{"compound": "SiH₂Cl₂/Mo(110), clean surface", "system": "adsorbed as the whole molecule, 0.89 per square nanometre", "method": "rev-vdW-DF2", "remark": "at best metastable, as a reacted form is lower in r2SCAN+rVV10", "shortest bond from adsorbate Si to surface Mo [Å]": 2.50}